Relaxed structures from a DFT study of the reaction OH* + NH3 → NH2* + H2O (surface group's replacement) on α-cristobalite SiO2(101) with 4.9 single silanols per nm²

They can include metastable forms, forms that only their symmetry keeps from distorting, and reference structures, such as a clean host or a free molecule. Many lattices were held, and may come from another functional. Learned potentials proposed many of the starting structures, and made any amorphous part.

A slab (17 H, 1 N, 63 O and 32 Si atoms), relaxed in r2SCAN+rVV10 with the first 40 atoms held:
113
Lattice="12.8567 0 0 -2.0524 12.6918 0 0 0 22.5" pbc="T T F"
H 7.08 2.814 6
H 3.353 5.987 6
H -0.375 9.16 6
H 8.755 12.333 6
H 1.73 0.184 6.474
H 10.859 3.357 6.474
H 7.132 6.53 6.474
H 3.405 9.703 6.474
O 5.86 1.102 7.332
O 2.133 4.275 7.332
O 11.262 7.448 7.332
O 7.535 10.621 7.332
Si 6.589 2.542 7.355
Si 2.862 5.715 7.355
Si -0.866 8.888 7.355
Si 8.264 12.061 7.355
Si 2.254 0.295 7.843
O 9.267 0.518 7.774
Si 11.383 3.467 7.843
O 5.539 3.691 7.774
Si 7.656 6.64 7.843
O 1.812 6.864 7.774
Si 3.929 9.813 7.843
O 10.941 10.037 7.774
O 0 2.816 7.898
O 9.129 5.989 7.898
O 5.402 9.162 7.898
O 1.675 12.335 7.898
Si 5.232 0.017 8.345
O 2.383 1.84 8.29
Si 1.505 3.19 8.345
O 11.512 5.013 8.29
Si 10.634 6.363 8.345
O 7.785 8.186 8.29
Si 6.907 9.536 8.345
O 4.058 11.358 8.29
O 7.806 2.577 8.414
O 4.078 5.75 8.414
O 0.351 8.923 8.414
O 9.481 12.096 8.414
Si 1.646 8.065 8.849
Si 9.105 1.72 8.855
O 10.409 2.674 8.865
Si 5.377 4.892 8.855
O 6.681 5.848 8.867
O 2.956 9.013 8.869
Si 10.784 11.24 8.854
O -0.772 12.197 8.864
O 5.268 0.673 9.813
O 1.546 3.834 9.821
O 10.66 7.003 9.824
O 6.911 10.145 9.844
O 1.396 7.49 10.337
O 8.913 1.155 10.359
O 5.175 4.33 10.359
O 10.618 10.676 10.359
O 0.072 2.157 11.201
O 9.19 5.342 11.228
O 1.828 11.637 11.214
Si 4.613 0.391 11.253
Si 0.865 3.57 11.253
Si 9.99 6.754 11.265
O 5.48 8.499 11.318
Si 6.289 9.907 11.314
O 3.549 1.562 11.584
O -0.155 4.773 11.586
O 8.984 7.965 11.609
O 5.265 11.111 11.664
Si 9.39 1.37 11.894
Si 5.639 4.501 11.901
Si 1.906 7.663 11.861
Si -1.759 10.894 11.894
O 3.373 7.004 12.003
O 10.864 0.76 12.134
O 7.123 3.913 12.127
O -0.278 10.303 12.148
O 9.507 2.936 12.278
O 2.062 9.217 12.27
O -1.658 12.461 12.277
O 5.785 0.461 12.363
Si 12.41 1.142 12.361
O 2.018 3.564 12.39
Si 8.665 4.311 12.369
O 5.727 6.054 12.351
O 11.151 6.748 12.39
Si 4.885 7.432 12.374
O 7.464 9.923 12.421
Si 1.283 10.63 12.374
Si 3.329 2.679 12.737
Si -0.391 5.879 12.747
O 4.603 3.674 12.833
O 0.879 6.879 12.839
Si 8.803 9.079 12.782
O 10.048 10.111 12.833
Si 5.029 12.265 12.778
O 8.346 0.588 12.853
O -0.223 1.87 13.808
O 8.855 5.018 13.828
O 5.002 8.16 13.829
O 1.57 11.338 13.814
O 2.993 1.936 14.149
H 2.514 11.321 14.081
H 3.273 1.014 14.229
H 0.678 1.812 14.159
H -0.455 4.204 14.228
H 9.76 5.028 14.173
O -0.725 5.13 14.153
H 8.558 7.407 14.234
O 8.66 8.366 14.226
N 4.631 11.487 14.25
H 4.988 10.542 14.36
H 4.921 7.612 14.613
H 4.756 11.998 15.115

A slab (17 H, 1 N, 63 O and 32 Si atoms), relaxed in r2SCAN+rVV10 with the first 40 atoms held:
113
Lattice="12.8567 0 0 -2.0524 12.6918 0 0 0 22.5" pbc="T T F"
H 7.08 2.814 6
H 3.353 5.987 6
H -0.375 9.16 6
H 8.755 12.333 6
H 1.73 0.184 6.474
H 10.859 3.357 6.474
H 7.132 6.53 6.474
H 3.405 9.703 6.474
O 5.86 1.102 7.332
O 2.133 4.275 7.332
O 11.262 7.448 7.332
O 7.535 10.621 7.332
Si 6.589 2.542 7.355
Si 2.862 5.715 7.355
Si -0.866 8.888 7.355
Si 8.264 12.061 7.355
Si 2.254 0.295 7.843
O 9.267 0.518 7.774
Si 11.383 3.467 7.843
O 5.539 3.691 7.774
Si 7.656 6.64 7.843
O 1.812 6.864 7.774
Si 3.929 9.813 7.843
O 10.941 10.037 7.774
O 0 2.816 7.898
O 9.129 5.989 7.898
O 5.402 9.162 7.898
O 1.675 12.335 7.898
Si 5.232 0.017 8.345
O 2.383 1.84 8.29
Si 1.505 3.19 8.345
O 11.512 5.013 8.29
Si 10.634 6.363 8.345
O 7.785 8.186 8.29
Si 6.907 9.536 8.345
O 4.058 11.358 8.29
O 7.806 2.577 8.414
O 4.078 5.75 8.414
O 0.351 8.923 8.414
O 9.481 12.096 8.414
Si 5.38 4.894 8.849
Si 9.105 1.719 8.854
O 10.41 2.673 8.865
O 6.681 5.85 8.865
Si 1.648 8.064 8.853
O 2.953 9.02 8.868
Si 10.78 11.239 8.853
O -0.772 12.192 8.867
O 5.234 0.644 9.829
O 1.552 3.827 9.827
O 10.677 7.017 9.816
O 6.909 10.172 9.83
O 5.204 4.308 10.345
O 1.435 7.477 10.343
O 8.914 1.157 10.357
O 10.574 10.678 10.354
O 0.135 2.114 11.218
O 9.223 5.341 11.206
Si 4.616 0.431 11.298
Si 0.884 3.55 11.263
Si 10.006 6.759 11.254
O 5.451 8.57 11.309
Si 6.267 9.969 11.297
O 1.77 11.713 11.361
O 3.592 1.644 11.623
O -0.161 4.734 11.597
O 8.987 7.96 11.595
O 5.286 11.203 11.64
Si 9.426 1.372 11.88
Si 5.706 4.56 11.865
Si 1.935 7.65 11.873
Si 11.088 10.844 11.882
O 10.896 0.738 12.082
O 7.168 3.931 12.126
O 3.409 7.025 12.058
O -0.296 10.214 12.056
O 5.826 6.129 12.208
O 9.563 2.94 12.252
O 2.049 9.206 12.287
O -1.64 12.404 12.309
O 5.806 0.506 12.382
Si 12.438 1.096 12.357
O 2.026 3.572 12.412
Si 8.717 4.311 12.357
O 11.17 6.755 12.378
Si 4.929 7.467 12.38
O 7.46 9.958 12.391
Si 1.241 10.598 12.417
Si -0.384 5.867 12.737
Si 3.397 2.786 12.753
O 4.649 3.801 12.835
O 0.9 6.846 12.83
Si 8.764 9.075 12.754
O 10.049 10.06 12.842
Si 5.064 12.329 12.795
O 8.4 0.617 12.867
O -0.238 1.822 13.813
O 8.937 5.019 13.812
O 5.008 8.041 13.891
N 1.556 11.209 13.983
H 0.628 1.727 14.228
O 3.166 2.076 14.21
H 9.845 4.989 14.152
O -0.745 5.138 14.151
H 8.673 7.405 14.239
H 5.866 8.327 14.227
O 8.454 8.343 14.17
H 1.265 12.16 14.182
H -0.446 4.225 14.253
O 4.825 11.679 14.255
H 3.928 11.332 14.375
H 1.327 10.613 14.769
H 3.869 2.179 14.855

A slab (17 H, 1 N, 63 O and 32 Si atoms), relaxed in r2SCAN+rVV10 with the first 40 atoms held:
113
Lattice="12.8567 0 0 -2.0524 12.6918 0 0 0 22.5" pbc="T T F"
H 7.08 2.814 6
H 3.353 5.987 6
H -0.375 9.16 6
H 8.755 12.333 6
H 1.73 0.184 6.474
H 10.859 3.357 6.474
H 7.132 6.53 6.474
H 3.405 9.703 6.474
O 5.86 1.102 7.332
O 2.133 4.275 7.332
O 11.262 7.448 7.332
O 7.535 10.621 7.332
Si 6.589 2.542 7.355
Si 2.862 5.715 7.355
Si -0.866 8.888 7.355
Si 8.264 12.061 7.355
Si 2.254 0.294 7.843
O 9.266 0.518 7.774
Si 11.383 3.467 7.843
O 5.539 3.691 7.774
Si 7.656 6.64 7.843
O 1.812 6.864 7.774
Si 3.929 9.813 7.843
O 10.942 10.037 7.774
O 0 2.816 7.898
O 9.129 5.989 7.898
O 5.402 9.162 7.898
O 1.675 12.335 7.898
Si 5.232 0.017 8.345
O 2.383 1.84 8.29
Si 1.505 3.19 8.345
O 11.512 5.013 8.29
Si 10.634 6.363 8.345
O 7.785 8.186 8.29
Si 6.907 9.536 8.345
O 4.058 11.358 8.29
O 7.806 2.577 8.414
O 4.078 5.75 8.414
O 0.351 8.923 8.414
O 9.48 12.096 8.414
Si 9.105 1.718 8.855
O 10.408 2.674 8.866
Si 5.378 4.891 8.854
O 6.68 5.849 8.866
Si 1.652 8.066 8.854
O 2.955 9.021 8.867
Si 10.782 11.239 8.855
O -0.774 12.196 8.866
O 5.259 0.679 9.81
O 1.526 3.831 9.825
O 10.653 7.003 9.825
O 6.903 10.184 9.825
O 8.912 1.141 10.353
O 5.185 4.313 10.352
O 1.459 7.495 10.354
O 10.605 10.667 10.357
Si 4.578 0.436 11.245
O 0.031 2.197 11.241
O 9.165 5.367 11.247
O 1.75 11.704 11.217
Si 0.84 3.601 11.263
Si 9.968 6.776 11.263
O 5.465 8.519 11.257
Si 6.239 9.944 11.273
O 3.542 1.635 11.56
O -0.161 4.827 11.584
O 8.964 7.999 11.585
O 5.206 11.138 11.627
Si 9.37 1.369 11.892
Si 5.642 4.525 11.894
Si 1.922 7.721 11.892
Si 11.067 10.897 11.896
O 10.839 0.761 12.162
O 9.493 2.939 12.248
O 7.115 3.925 12.161
O 3.389 7.106 12.156
O -0.314 10.311 12.176
O 5.755 6.091 12.266
O 2.046 9.288 12.255
O -1.689 12.468 12.255
O 5.744 0.486 12.363
Si 12.385 1.151 12.382
O 1.993 3.606 12.401
Si 8.661 4.316 12.383
O 11.123 6.792 12.396
Si 4.939 7.477 12.391
O 7.414 9.982 12.385
Si 1.241 10.682 12.379
Si 3.316 2.733 12.733
Si -0.403 5.938 12.741
Si 8.734 9.117 12.738
O 8.311 0.595 12.841
O 4.583 3.736 12.833
O 0.859 6.945 12.837
O 10.009 10.109 12.836
Si 4.987 12.28 12.76
O -0.232 1.833 13.845
O 8.902 4.987 13.849
O 1.529 11.387 13.82
O 5.171 8.148 13.858
O 2.986 1.97 14.135
H 2.472 11.364 14.089
H 3.288 1.055 14.217
H 0.68 1.793 14.171
H 9.816 4.956 14.17
O -0.753 5.203 14.154
H 6.087 8.146 14.173
O 8.375 8.393 14.153
N 4.593 11.487 14.224
H -0.359 4.339 14.318
H 8.779 7.536 14.332
H 4.887 10.518 14.309
H 4.753 11.968 15.1

A slab (17 H, 1 N, 63 O and 32 Si atoms), relaxed in r2SCAN+rVV10 with the first 40 atoms held:
113
Lattice="12.8567 0 0 -2.0524 12.6918 0 0 0 22.5" pbc="T T F"
H 7.08 2.814 6
H 3.353 5.987 6
H -0.375 9.16 6
H 8.755 12.333 6
H 1.73 0.184 6.474
H 10.859 3.357 6.474
H 7.132 6.53 6.474
H 3.405 9.703 6.474
O 5.86 1.102 7.332
O 2.133 4.275 7.332
O 11.262 7.448 7.332
O 7.535 10.621 7.332
Si 6.589 2.542 7.355
Si 2.862 5.715 7.355
Si -0.866 8.888 7.355
Si 8.264 12.061 7.355
Si 2.254 0.295 7.843
O 9.267 0.518 7.774
Si 11.383 3.467 7.843
O 5.539 3.691 7.774
Si 7.656 6.64 7.843
O 1.812 6.864 7.774
Si 3.929 9.813 7.843
O 10.941 10.037 7.774
O 0 2.816 7.898
O 9.129 5.989 7.898
O 5.402 9.162 7.898
O 1.675 12.335 7.898
Si 5.232 0.017 8.345
O 2.383 1.84 8.29
Si 1.505 3.19 8.345
O 11.512 5.013 8.29
Si 10.634 6.363 8.345
O 7.785 8.186 8.29
Si 6.907 9.536 8.345
O 4.058 11.358 8.29
O 7.806 2.577 8.414
O 4.078 5.75 8.414
O 0.351 8.923 8.414
O 9.481 12.096 8.414
Si 9.1 1.72 8.848
O 10.41 2.668 8.867
Si 5.38 4.893 8.855
O 6.682 5.85 8.864
Si 1.651 8.066 8.855
O 2.955 9.02 8.866
Si 10.779 11.239 8.855
O -0.772 12.192 8.868
O 5.268 0.644 9.828
O 1.535 3.8 9.839
O 10.669 7.005 9.823
O 6.939 10.18 9.822
O 8.852 1.149 10.337
O 5.2 4.331 10.358
O 1.454 7.502 10.357
O 10.571 10.687 10.362
O 9.234 5.305 11.216
O 5.465 8.508 11.208
Si 4.599 0.413 11.273
O 0.077 2.16 11.291
Si 0.894 3.563 11.299
Si 9.999 6.733 11.258
Si 6.257 9.921 11.255
O 1.754 11.689 11.266
O 3.595 1.636 11.581
O -0.118 4.783 11.617
O 8.962 7.926 11.593
O 5.243 11.128 11.594
Si 9.362 1.333 11.859
Si 5.67 4.544 11.896
Si 1.923 7.721 11.895
Si 11.031 10.864 11.905
O 10.828 0.677 12.007
O 7.148 3.94 12.141
O 3.398 7.115 12.137
O -0.35 10.26 12.136
O 9.512 2.89 12.266
O 5.782 6.113 12.277
O 2.02 9.284 12.285
O 5.756 0.41 12.405
Si 12.342 1.108 12.365
O 2.046 3.565 12.43
Si 8.702 4.285 12.368
O 11.153 6.758 12.392
Si 4.946 7.489 12.366
O 7.413 9.918 12.389
Si 1.19 10.672 12.4
O -1.732 12.417 12.355
Si 8.725 9.043 12.743
O 8.339 0.555 12.839
Si 3.389 2.717 12.78
O 4.621 3.767 12.842
Si -0.373 5.909 12.753
O 0.88 6.926 12.845
O 9.993 10.045 12.842
Si 5.024 12.237 12.759
O 12.461 1.869 13.803
O 8.952 4.99 13.82
O 5.169 8.214 13.814
N 1.366 11.462 13.915
H 9.865 4.954 14.143
H 3.197 0.982 14.151
O 3.234 1.953 14.193
O -0.725 5.19 14.174
H 6.071 8.164 14.164
O 8.383 8.308 14.157
H 4.931 10.555 14.227
O 4.752 11.503 14.181
H 2.33 11.569 14.228
H -0.297 4.343 14.345
H 8.693 7.399 14.265
H 12.341 1.35 14.602
H 0.828 11.07 14.68
